We ran HSE06 (partly with r2SCAN force constants) + T-matrix and Boltzmann transport on As on Si's site in 3C-SiC in F-43m (charge +1, no free-carrier scattering, 1e20 defects/cm³, 300 K, relaxation-time approximation) (remark: the same calculation in r2SCAN missed its lab check on dopants that give free carriers; the defect's scattering is probably a little low; may not be converged in the phonon mesh) and found that its cut-off frequency below which phonon modes account for 50% of the lattice heat conduction is 3.1 THz and its phonon mean free path at 50% cumulative thermal conductivity is 970 nm.